Relaxed structures from a DFT study of these cases:
- an O vacancy with added N near the interface of SiO2 on GaN(1-100)
- an O vacancy near the interface of SiO2 on GaN(1-100)

They can include metastable forms and reference structures, such as a clean host or a free molecule. Learned potentials proposed many of the starting structures, and made any amorphous part.

A periodic cell (Ga80H4N81O69Si35, net moment 1 μB), relaxed in r2SCAN:
269
Lattice="12.7344 0 0 0 10.3688 0 -0.7418 0.9081 25.2844" pbc="T T T"
N 10.895 4.712 0.411
Ga 10.906 2.739 0.592
N 4.572 4.848 0.625
Ga 1.393 8.049 0.606
N 10.853 9.898 0.641
N 1.465 10.039 0.599
Ga 1.405 2.801 0.685
N 7.713 4.616 0.695
N 1.396 4.754 0.668
Ga 10.932 7.944 0.65
Ga 7.739 8.023 0.691
Ga 4.594 2.89 0.801
Ga 4.551 8.068 0.807
N 4.623 10.021 0.827
Ga 7.733 2.705 0.944
N 7.699 9.993 0.901
Ga 12.521 0.243 1.494
Ga 9.338 5.369 1.543
Ga 12.482 5.429 1.469
N 12.512 2.193 1.571
Ga 2.968 5.485 1.595
N 9.342 7.317 1.625
N 12.548 7.381 1.587
Ga 9.349 0.216 1.721
Ga 2.986 0.287 1.692
N 2.982 2.238 1.682
N 9.407 2.161 1.724
Ga 6.17 5.431 1.651
N 2.92 7.426 1.674
N 6.162 7.375 1.684
Ga 6.149 0.272 1.837
N 6.112 2.211 1.832
N 12.504 4.788 3.347
Ga 12.51 2.826 3.413
N 2.97 4.813 3.434
N 9.348 4.777 3.417
Ga 12.53 8.009 3.423
N 12.527 9.973 3.372
Ga 9.372 2.825 3.52
Ga 2.966 2.857 3.502
N 6.152 4.804 3.492
Ga 2.94 8.027 3.503
Ga 6.159 8.002 3.523
Ga 9.35 7.973 3.464
N 9.351 9.93 3.523
N 2.965 9.984 3.499
Ga 6.149 2.855 3.607
N 6.149 9.951 3.609
Ga 1.35 5.43 4.339
Ga 10.945 5.42 4.346
Ga 10.963 0.224 4.378
Ga 1.351 0.251 4.37
N 1.355 2.206 4.377
N 7.775 2.188 4.446
N 10.962 2.181 4.409
Ga 4.546 5.444 4.401
Ga 7.768 5.423 4.39
N 1.354 7.381 4.413
N 4.539 7.389 4.423
N 7.763 7.367 4.42
N 10.957 7.37 4.388
Ga 4.539 0.249 4.457
Ga 7.77 0.229 4.452
N 4.536 2.203 4.456
Ga 1.36 2.834 6.216
Ga 10.94 2.828 6.236
N 1.361 4.79 6.191
N 4.557 4.794 6.239
N 7.76 4.784 6.232
N 10.936 4.784 6.2
Ga 1.368 8.016 6.25
Ga 10.954 8.006 6.233
N 1.365 9.972 6.21
N 10.949 9.96 6.22
Ga 4.55 2.841 6.273
Ga 7.765 2.83 6.269
Ga 4.544 8.016 6.266
Ga 7.757 8.008 6.258
N 4.543 9.966 6.272
N 7.758 9.959 6.274
N 2.947 2.192 7.144
Ga 2.948 5.43 7.138
N 6.16 2.193 7.162
N 9.356 2.189 7.18
N 12.518 2.188 7.155
Ga 6.162 5.424 7.153
Ga 9.356 5.418 7.155
Ga 12.517 5.423 7.15
N -0.201 7.375 7.204
N 2.95 7.382 7.2
N 6.146 7.374 7.166
N 9.364 7.369 7.157
Ga -0.209 10.602 7.156
Ga 2.944 10.606 7.16
Ga 6.149 10.604 7.159
Ga 9.362 10.601 7.155
Ga -0.226 2.83 8.982
Ga 2.955 2.831 8.966
Ga 6.162 2.835 8.991
Ga 9.341 2.828 9.018
N -0.22 4.787 8.996
N 2.95 4.787 8.969
N 6.166 4.788 8.994
N 9.352 4.778 9
Ga 6.139 8.009 9.005
Ga 9.369 8.009 8.988
N -0.21 9.958 8.987
N 2.95 9.964 8.988
N 6.143 9.959 8.98
N 9.351 9.964 8.986
Ga -0.182 8.009 9.059
Ga 2.951 8.018 9.058
N 1.365 2.171 9.861
N 4.561 2.178 9.861
N 7.739 2.204 9.947
N 10.93 2.192 9.939
Ga 1.374 5.446 9.919
Ga 4.549 5.433 9.878
Ga 7.765 5.399 9.938
N 7.761 7.35 9.859
Ga 1.373 10.574 9.933
Ga 4.547 10.587 9.902
Ga 7.736 10.616 9.87
Ga 10.942 10.601 9.908
Ga 10.93 5.405 9.954
N 4.546 7.382 9.977
N 10.95 7.359 9.953
N 1.397 7.39 10.082
Ga 1.376 2.859 11.64
Ga 7.768 8.024 11.644
Ga 4.541 2.836 11.661
N 1.367 4.824 11.733
N 4.55 4.794 11.68
N 4.533 9.945 11.717
N 10.941 9.943 11.723
N 7.72 9.969 11.667
Ga 7.713 2.823 11.807
Ga 10.935 2.839 11.774
N 7.782 4.766 11.805
N 10.907 4.787 11.81
Ga 4.567 8.011 11.843
Ga 10.954 7.995 11.776
N 1.372 9.917 11.751
Ga 1.412 7.999 12.02
N 2.945 2.186 12.512
N -0.174 2.135 12.608
N 9.333 2.138 12.641
Ga 6.136 5.366 12.65
N 6.245 7.32 12.61
Ga 9.32 10.573 12.592
N 6.09 2.129 12.707
Ga 2.988 5.391 12.714
N 9.315 7.413 12.65
Ga -0.209 10.534 12.687
Ga 6.132 10.534 12.655
Ga 2.955 10.58 12.7
Ga -0.213 5.362 12.754
Ga 9.341 5.434 12.812
N -0.247 7.314 12.919
N 3.096 7.388 13.108
H 9.361 2.412 13.626
Si 0.032 2.736 14.239
Si 2.889 2.772 14.176
O 5.911 4.394 14.178
O 6.099 9.53 14.182
O 9.15 9.767 14.19
H 2.867 10.246 14.176
Si 5.754 2.809 14.313
O -0.11 4.33 14.257
N 2.907 4.457 14.306
Si 6.365 7.956 14.256
Si 9.208 8.172 14.258
O -0.243 9.617 14.271
Si 12.14 8.076 14.524
O 9.494 5.029 14.589
O 1.488 2.215 14.768
O 4.287 2.269 14.804
O 5.193 7.08 14.949
Si 3.624 7.525 14.894
O 7.821 7.584 14.892
O 10.594 7.748 14.945
O 11.615 1.948 15.052
O 6.701 2.158 15.409
O 3.725 8.966 15.686
O 0.148 7.403 15.782
O 2.805 6.551 15.878
Si 9.372 4.732 16.167
O 7.906 4.155 16.499
Si 11.373 2.318 16.605
O 10.397 3.573 16.636
Si 7.286 2.713 16.805
O 8.275 1.499 17.12
O 0.059 2.733 17.241
O 9.613 5.912 17.243
Si 3.909 9.216 17.293
O 10.796 1.06 17.434
Si 0.086 7.638 17.397
Si 2.773 6.483 17.506
O 0.396 9.219 17.575
O 2.799 10.343 17.655
O 6.302 2.95 18.045
O 1.234 6.65 17.979
O 3.634 7.769 17.99
O 5.298 9.684 18.01
Si 9.366 1.093 18.197
O 3.414 5.157 18.167
O 11.463 7.351 18.205
Si 1.441 10.036 18.485
Si 10.11 6.572 18.628
Si 0.435 2.548 18.802
O 9.029 10.034 18.788
O 0.829 1.016 19.082
O 1.627 3.531 19.126
O 8.917 7.526 19.15
O 9.388 2.244 19.338
O 4.138 2.829 19.325
Si 3.105 4.061 19.33
Si 5.723 2.589 19.5
Si 5.627 9.884 19.613
O 11.924 2.972 19.719
O 1.825 9.048 19.68
Si 8.549 8.925 19.843
O 6.031 1.057 19.867
O 10.436 5.625 19.927
O 6.937 9.019 20.059
Si 10.591 2.412 20.416
O 4.308 9.576 20.525
O 6.357 3.478 20.704
O 3.176 4.673 20.815
Si 2.909 8.789 20.827
O 10.914 0.931 20.946
O 3.285 7.238 20.873
O 8.168 5.351 21.155
O 5.491 5.891 21.227
O 9.427 9.125 21.208
Si 9.768 5.099 21.318
O 10.094 3.516 21.48
Si 6.684 4.828 21.529
Si 3.887 5.917 21.517
O 12.062 8.995 21.771
Si 10.723 9.93 21.785
O 2.067 9.145 22.151
O 10.356 5.782 22.702
Si 0.585 9.293 22.79
O 3.48 5.828 23.095
O 0.32 10.881 23.112
O 6.685 4.688 23.152
O 10.536 10.443 23.3
O 2.634 0.899 23.844
O 8.215 11.054 23.821
O 8.269 6.604 23.937
O 5.432 11.085 23.886
Si 9.877 6.476 24.097
O 5.631 6.832 24.134
Si 6.896 5.856 24.246
O 0.545 8.432 24.155
Si 9.749 1.046 24.281
Si 1.099 1.296 24.259
O 10.094 2.612 24.361
O 0.789 2.86 24.365
Si 4.038 6.641 24.364
O 10.432 7.94 24.364
Si 6.865 1.182 24.543
Si 4.034 1.313 24.501
O 4.079 2.909 24.542
O 3.478 8.122 24.519
H 7.051 8.735 24.467
O 6.96 2.756 24.661
H 0.686 6.002 24.986

A periodic cell (Ga80H4N81O69Si35, charge +1), relaxed in r2SCAN:
269
Lattice="12.7344 0 0 0 10.3688 0 -0.7418 0.9081 25.2844" pbc="T T T"
N 10.901 4.708 0.415
Ga 10.916 2.734 0.585
N 4.58 4.838 0.641
Ga 10.946 7.939 0.639
Ga 1.401 8.047 0.605
N 10.866 9.893 0.629
N 1.475 10.038 0.603
Ga 1.417 2.799 0.689
N 7.719 4.628 0.716
N 1.407 4.752 0.675
Ga 7.747 8.021 0.697
Ga 4.603 2.882 0.803
Ga 4.554 8.058 0.796
N 4.63 10.013 0.827
Ga 7.741 2.708 0.936
N 7.708 9.987 0.905
Ga 12.531 0.241 1.489
Ga 9.353 5.371 1.549
Ga 12.493 5.428 1.468
N 12.521 2.191 1.573
Ga 2.977 5.483 1.602
N 9.357 7.318 1.626
N 12.557 7.379 1.591
Ga 9.362 0.215 1.712
Ga 2.997 0.283 1.693
N 2.993 2.234 1.69
N 9.416 2.161 1.718
Ga 6.173 5.433 1.661
N 2.927 7.425 1.68
N 6.164 7.375 1.687
Ga 6.158 0.27 1.834
N 6.124 2.21 1.833
Ga 12.528 2.825 3.41
N 2.988 4.813 3.447
N 9.373 4.78 3.426
N 12.529 4.788 3.356
Ga 12.55 8.009 3.424
N 12.547 9.974 3.376
Ga 9.39 2.826 3.51
Ga 2.985 2.857 3.504
N 6.167 4.808 3.505
Ga 2.958 8.029 3.505
Ga 6.173 8.006 3.521
Ga 9.373 7.977 3.46
N 9.372 9.934 3.521
N 2.984 9.985 3.506
Ga 6.166 2.858 3.603
N 6.166 9.954 3.613
Ga 1.372 5.431 4.348
Ga 10.974 5.423 4.349
Ga 7.791 0.235 4.444
Ga 10.982 0.226 4.375
Ga 1.37 0.251 4.37
N 1.374 2.207 4.383
N 7.794 2.193 4.444
N 10.977 2.183 4.407
Ga 4.563 5.449 4.407
Ga 7.79 5.43 4.383
N 1.374 7.382 4.426
N 4.556 7.394 4.436
N 7.782 7.374 4.419
N 10.978 7.372 4.396
Ga 4.559 0.254 4.457
N 4.556 2.208 4.462
Ga 1.386 2.834 6.215
Ga 10.958 2.833 6.223
N 1.398 4.79 6.216
N 7.792 4.797 6.23
N 10.982 4.79 6.215
Ga 7.787 8.023 6.248
Ga 10.986 8.011 6.233
N 1.395 9.974 6.222
N 10.976 9.964 6.227
Ga 7.791 2.842 6.259
Ga 4.579 2.851 6.269
N 4.582 4.806 6.257
Ga 1.399 8.018 6.257
Ga 4.572 8.028 6.27
N 4.573 9.977 6.281
N 7.785 9.972 6.276
N -0.202 2.189 7.142
N 2.978 2.201 7.149
Ga 6.198 5.446 7.137
Ga 9.393 5.432 7.135
N 6.19 2.212 7.167
N 9.375 2.2 7.183
Ga -0.172 5.423 7.173
Ga 2.979 5.437 7.158
N -0.167 7.371 7.22
N 2.982 7.387 7.227
N 6.178 7.395 7.174
N 9.392 7.384 7.157
Ga -0.182 10.6 7.156
Ga 2.975 10.613 7.162
Ga 6.181 10.624 7.156
Ga 9.388 10.614 7.153
Ga -0.221 2.83 8.95
Ga 2.99 2.84 8.96
Ga 9.361 2.847 9.013
Ga 6.202 2.871 8.982
N 3.008 4.801 9.025
N 6.218 4.824 8.987
N 9.402 4.796 8.975
Ga 9.407 8.036 8.978
Ga 6.191 8.05 8.998
N -0.179 9.938 8.996
N 3.002 9.966 9.002
N 6.18 9.996 8.991
N 9.377 9.989 8.997
N -0.147 4.788 9.057
Ga -0.148 7.993 9.065
Ga 3.002 8.025 9.073
N 1.375 2.12 9.772
N 4.601 2.227 9.867
N 10.949 2.201 9.934
Ga 7.831 5.444 9.897
Ga 4.63 5.484 9.866
N 7.805 7.399 9.874
Ga 1.41 10.538 9.918
Ga 4.591 10.637 9.901
Ga 10.975 10.608 9.908
Ga 7.768 10.661 9.882
N 7.757 2.245 9.973
Ga 1.448 5.427 9.997
Ga 10.962 5.418 9.95
N 4.604 7.43 10.011
N 10.982 7.367 9.953
N 1.454 7.369 10.134
Ga 1.277 2.696 11.537
Ga 7.837 8.11 11.647
Ga 4.561 2.879 11.658
N 7.873 4.813 11.74
N 4.709 4.858 11.698
N 10.967 9.946 11.726
N 4.589 10.069 11.742
N 7.741 10.054 11.701
Ga 7.718 2.883 11.832
Ga 10.92 2.862 11.761
N 10.897 4.804 11.788
Ga 10.985 8.002 11.769
Ga 4.69 8.168 11.835
N 1.424 9.939 11.779
N 1.253 4.616 11.851
Ga 1.429 8.026 12.028
N 2.915 2.225 12.42
N -0.213 2.094 12.608
Ga 6.335 5.497 12.601
N 6.319 7.433 12.634
Ga 9.363 10.618 12.605
N 9.331 2.179 12.66
N 9.358 7.453 12.666
Ga -0.2 10.513 12.708
Ga 2.993 10.647 12.741
Ga 6.171 10.662 12.723
N 6.054 2.268 12.821
Ga -0.283 5.347 12.828
Ga 9.375 5.467 12.812
Ga 3.449 5.707 12.783
N -0.204 7.295 12.91
N 2.027 4.675 13.199
N 3.242 7.549 13.159
H 9.39 2.465 13.64
Si 2.631 3.153 13.845
Si -0.089 2.738 14.237
O 6.283 4.621 14.182
O 6.135 9.627 14.227
O 9.242 9.811 14.205
H 2.998 10.424 14.242
Si 5.675 3.159 14.347
O 12.219 4.273 14.278
Si 6.442 8.059 14.291
Si 9.28 8.215 14.275
O -0.13 9.577 14.275
Si 12.207 8.048 14.521
O 4.048 3.373 14.553
O 9.407 5.08 14.584
O 1.459 2.499 14.732
O 7.886 7.674 14.925
O 11.634 1.776 15.037
O 5.283 7.183 15.002
Si 3.707 7.57 14.951
O 10.66 7.76 14.956
O 6.115 2.335 15.643
O 0.229 7.316 15.732
O 2.969 6.382 15.787
O 3.655 8.973 15.752
Si 9.3 4.661 16.133
O 7.823 4.089 16.424
O 10.3 3.441 16.486
Si 11.265 2.178 16.561
Si 7.084 2.753 16.884
O 8.039 1.475 17.07
O 10.582 0.932 17.315
O -0.076 2.582 17.258
O 9.564 5.776 17.268
Si 2.825 6.342 17.449
Si 0.115 7.502 17.357
Si 3.87 9.157 17.372
O 0.398 9.082 17.575
O 2.762 10.272 17.753
O 1.276 6.495 17.877
O 3.628 7.655 17.956
O 5.272 9.606 18.047
Si 9.183 1.079 18.125
O 3.433 5.013 18.129
O 11.488 7.177 18.132
O 6.34 3.082 18.259
Si 1.383 9.92 18.535
Si 10.093 6.502 18.607
Si 0.373 2.43 18.804
O 8.824 10.07 18.812
O 1.641 3.352 19.026
O 0.708 0.882 19.107
O 8.945 7.541 19.065
O 9.356 2.272 19.214
Si 3.067 3.971 19.342
O 4.146 2.786 19.489
Si 5.732 2.543 19.649
O 11.905 2.926 19.742
O 1.79 8.912 19.703
Si 5.61 9.819 19.651
Si 8.498 8.88 19.835
O 6.054 0.986 19.862
O 10.387 5.605 19.942
O 6.885 8.903 20.099
Si 10.515 2.385 20.355
O 4.26 9.572 20.533
O 2.999 4.694 20.779
O 10.788 0.892 20.877
O 6.377 3.319 20.916
Si 2.885 8.756 20.869
O 3.323 7.229 20.961
O 8.109 5.326 21.159
O 5.414 5.721 21.219
O 9.402 9.06 21.184
Si 9.71 5.063 21.322
O 10.008 3.47 21.434
Si 3.824 5.84 21.538
Si 6.66 4.752 21.6
O 12.041 9.012 21.752
Si 10.675 9.909 21.754
O 2.034 9.165 22.163
O 10.309 5.731 22.708
Si 0.546 9.308 22.793
O 3.462 5.754 23.127
O 0.298 10.897 23.121
O 6.694 4.698 23.219
O 10.515 10.439 23.267
O 2.633 0.893 23.843
O 8.214 11.046 23.822
O 5.433 11.074 23.888
O 8.267 6.638 23.962
Si 9.873 6.467 24.098
O 5.614 6.838 24.135
O 0.513 8.443 24.155
Si 9.751 1.043 24.267
Si 1.101 1.298 24.261
Si 6.896 5.889 24.276
O 10.101 2.608 24.354
O 0.803 2.864 24.37
Si 4.024 6.613 24.368
O 10.452 7.925 24.356
Si 6.866 1.173 24.544
Si 4.035 1.305 24.499
O 4.082 2.901 24.544
O 3.445 8.089 24.522
H 7.045 8.733 24.474
O 6.96 2.745 24.664
H 0.7 5.997 24.992

A periodic cell (Ga80H4N81O69Si35, charge +1), relaxed in r2SCAN:
269
Lattice="12.7344 0 0 0 10.3688 0 -0.7418 0.9081 25.2844" pbc="T T T"
N 10.888 4.708 0.411
Ga 10.898 2.737 0.597
N 4.571 4.824 0.615
Ga 10.929 7.943 0.642
Ga 1.386 8.054 0.594
N 1.452 10.044 0.591
Ga 1.399 2.802 0.685
N 7.709 4.619 0.685
N 1.39 4.756 0.664
Ga 7.729 8.011 0.689
N 10.841 9.898 0.661
Ga 4.588 2.874 0.804
Ga 4.542 8.038 0.756
N 4.614 10.002 0.818
N 7.692 9.975 0.908
Ga 7.724 2.706 0.951
Ga 12.513 0.252 1.499
Ga 9.332 5.372 1.54
Ga 12.477 5.436 1.466
N 12.506 2.202 1.578
Ga 6.161 5.428 1.64
Ga 2.966 5.487 1.581
N 9.338 7.321 1.62
N 12.546 7.39 1.581
Ga 9.336 0.222 1.73
Ga 2.98 0.285 1.685
N 2.975 2.237 1.687
N 9.398 2.167 1.734
N 2.918 7.429 1.654
N 6.144 7.369 1.672
Ga 6.138 0.265 1.833
N 6.105 2.207 1.841
N 12.501 4.81 3.349
Ga 12.506 2.847 3.416
N 2.968 4.832 3.429
N 9.342 4.796 3.419
Ga 12.528 8.031 3.416
N 12.523 9.996 3.38
Ga 9.366 2.844 3.526
Ga 2.962 2.875 3.502
N 6.147 4.819 3.489
Ga 2.94 8.045 3.485
Ga 6.148 8.017 3.509
Ga 9.345 7.993 3.458
N 2.96 10.002 3.499
N 9.345 9.951 3.537
Ga 6.142 2.87 3.609
N 6.141 9.966 3.614
Ga 10.941 5.448 4.341
Ga 1.349 5.459 4.332
Ga 1.349 0.28 4.37
Ga 10.958 0.253 4.384
N 1.352 2.236 4.389
N 10.958 2.21 4.423
Ga 7.761 5.449 4.384
Ga 4.542 5.47 4.395
N 1.354 7.41 4.408
N 4.533 7.415 4.423
N 7.755 7.394 4.415
N 10.953 7.399 4.386
Ga 4.534 0.276 4.457
Ga 7.761 0.256 4.456
N 4.529 2.231 4.47
N 7.767 2.215 4.46
Ga 1.359 2.881 6.222
Ga 10.937 2.872 6.244
N 1.362 4.837 6.196
N 4.554 4.84 6.244
N 7.754 4.827 6.236
N 10.933 4.828 6.204
Ga 1.368 8.063 6.239
Ga 7.752 8.053 6.247
Ga 10.95 8.052 6.225
N 1.366 10.019 6.221
N 10.948 10.007 6.237
Ga 4.546 2.887 6.28
Ga 7.758 2.874 6.279
Ga 4.543 8.063 6.257
N 4.541 10.013 6.284
N 7.751 10.005 6.288
Ga 2.948 5.486 7.135
Ga 9.351 5.469 7.147
Ga 12.514 5.477 7.141
Ga -0.207 0.288 7.163
Ga 2.944 0.296 7.166
Ga 6.144 0.291 7.17
Ga 9.357 0.286 7.162
N 6.152 2.249 7.19
N 9.35 2.242 7.198
N 12.519 2.243 7.175
N 2.945 2.251 7.169
Ga 6.16 5.478 7.15
N -0.202 7.429 7.201
N 2.949 7.438 7.202
N 6.145 7.429 7.17
N 9.359 7.422 7.153
Ga -0.223 2.898 8.995
Ga 2.955 2.911 8.983
Ga 6.155 2.907 9.013
Ga 9.336 2.895 9.03
N 9.346 4.844 8.999
N -0.222 4.856 8.996
N 2.953 4.869 8.986
N 6.164 4.861 9.005
Ga -0.187 8.084 9.041
Ga 2.956 8.099 9.042
Ga 6.148 8.087 8.996
Ga 9.365 8.079 8.974
N -0.198 10.033 9.011
N 2.955 10.043 9.008
N 6.137 10.037 9.006
N 9.348 10.035 9.006
N 1.375 2.255 9.904
N 4.548 2.273 9.917
Ga 1.361 5.529 9.902
Ga 4.559 5.521 9.878
Ga 7.769 5.476 9.935
Ga 10.922 5.479 9.942
N 7.764 7.431 9.867
N 10.947 7.434 9.939
Ga 4.544 10.682 9.923
Ga 7.733 10.695 9.89
Ga 10.944 10.678 9.916
N 7.73 2.282 9.98
N 10.931 2.267 9.957
N 4.552 7.475 9.976
Ga 1.385 10.661 9.953
N 1.4 7.48 10.072
Ga 7.789 8.116 11.645
Ga 1.363 2.954 11.674
Ga 4.541 2.953 11.71
N 1.347 4.912 11.727
N 4.565 4.905 11.704
Ga 10.946 8.079 11.749
N 10.951 10.029 11.74
N 7.715 10.063 11.703
Ga 7.703 2.913 11.836
Ga 10.933 2.923 11.785
N 7.786 4.855 11.807
N 10.901 4.868 11.796
Ga 4.599 8.148 11.806
N 1.418 10.055 11.808
N 4.514 10.088 11.766
Ga 1.397 8.122 11.966
N -0.169 2.223 12.648
Ga 2.964 5.514 12.601
N 6.254 7.439 12.611
Ga 9.328 10.664 12.609
N 9.329 2.227 12.663
N 2.935 2.493 12.681
Ga -0.231 5.451 12.747
Ga 6.165 5.476 12.657
N 9.329 7.49 12.663
Ga -0.208 10.624 12.72
Ga 6.133 10.646 12.701
N 6.058 2.242 12.781
Ga 9.349 5.501 12.824
Ga 2.967 10.767 12.803
N -0.243 7.407 12.853
N 3.116 7.452 13.022
H 9.364 2.508 13.645
O 6.021 4.529 14.215
O 6.052 9.623 14.228
O 9.185 9.849 14.208
Si -0.02 2.856 14.273
Si 2.85 3.128 14.344
O -0.303 4.426 14.257
Si 6.396 8.064 14.254
Si 9.243 8.254 14.267
O -0.185 9.665 14.288
H 2.974 10.476 14.295
Si 5.754 2.963 14.381
N 2.636 4.892 14.374
Si 12.172 8.122 14.463
O 9.479 5.041 14.592
Si 3.659 7.409 14.698
O 1.465 2.501 14.881
O 5.235 7.151 14.939
O 7.842 7.687 14.896
O 10.637 7.818 14.948
O 4.243 2.673 14.978
O 11.643 1.959 15.078
O 6.598 2.154 15.462
O 3.065 5.916 15.468
O 0.236 7.29 15.594
O 3.391 8.674 15.656
Si 9.383 4.685 16.16
O 7.95 4.034 16.467
Si 11.37 2.265 16.642
O 10.483 3.596 16.659
Si 7.238 2.667 16.853
O 8.147 1.403 17.205
Si 0.129 7.324 17.224
O 9.489 5.867 17.251
Si 2.798 5.962 17.262
Si 3.823 8.849 17.252
O 10.695 0.992 17.364
O 0.057 2.531 17.356
O 1.256 6.194 17.591
O 0.448 8.864 17.565
O 3.64 7.264 17.677
O 2.79 10.008 17.701
O 3.364 4.631 17.925
O 5.23 9.269 17.951
O 6.283 3.02 18.101
O 11.56 6.993 18.075
Si 9.32 1.053 18.221
Si 1.428 9.686 18.526
Si 10.13 6.448 18.609
Si 0.453 2.221 18.892
O 9.019 10.028 18.9
O 9.057 7.516 19.149
O 0.74 11.009 19.101
O 1.764 3.036 19.234
O 9.444 2.263 19.295
Si 3.114 3.839 19.358
Si 5.625 9.719 19.506
O 6.108 0.888 19.583
Si 5.852 2.472 19.558
O 1.91 8.643 19.649
O 4.281 2.795 19.665
O 12.017 2.755 19.844
O 10.45 5.519 19.917
Si 8.557 8.849 19.883
O 6.923 8.86 20.011
O 4.279 9.624 20.427
Si 10.587 2.334 20.451
O 2.968 4.867 20.585
O 6.621 3.172 20.811
Si 2.976 8.733 20.864
O 10.765 0.836 20.975
O 8.18 5.271 21.13
O 3.627 7.306 21.113
O 5.453 5.482 21.154
Si 9.781 5.035 21.325
O 9.366 9.017 21.295
O 10.118 3.456 21.502
Si 3.902 5.796 21.512
Si 6.762 4.612 21.554
O 12.037 8.974 21.78
Si 10.66 9.852 21.843
O 2.04 9.201 22.076
O 10.349 5.748 22.699
Si 0.573 9.313 22.771
O 3.481 5.654 23.086
O 0.305 10.901 23.09
O 6.779 4.62 23.175
O 10.53 10.397 23.353
O 2.621 0.889 23.838
O 8.209 11.043 23.826
O 8.271 6.614 23.928
O 5.423 11.068 23.882
O 5.615 6.751 24.046
Si 9.877 6.462 24.093
O 0.575 8.454 24.134
Si 6.913 5.833 24.23
Si 9.739 1.036 24.301
Si 1.087 1.3 24.252
Si 4.027 6.557 24.323
O 10.087 2.601 24.368
O 0.789 2.866 24.362
O 10.451 7.92 24.362
Si 4.025 1.299 24.497
O 4.072 2.894 24.542
O 3.471 8.044 24.477
H 7 8.703 24.467
Si 6.854 1.161 24.551
O 6.94 2.731 24.684
H 0.678 5.998 24.98
